First-principles data

- Ca4In2Ga (R-3m, #166): r2SCAN ρλ product along the least favorable axis 42.0 ×10⁻¹⁶ Ω m²
- SrRh6GeAs3 (P-6m2, #187): r2SCAN ρλ product along the least favorable axis 21.4 ×10⁻¹⁶ Ω m²
- SrPdGaGe2 (I-4m2): r2SCAN ρλ product along the least favorable axis 25.6 ×10⁻¹⁶ Ω m²
- Ni2RhPt8 (P-1, #2): r2SCAN ρλ product along the least favorable axis 12.3 ×10⁻¹⁶ Ω m², transport spin polarization 2 %